Formula, System, Method, 0 K thermochemical threshold energy [eV]
the gas-phase dissociative ionization e⁻ + CH2=CMeCOOMe → CH3C(CH2)CO2 + CH3⁺ + 2 e⁻, parent molecule: methyl methacrylate, CCSD(T)//ωB97X-D3(BJ), 13.53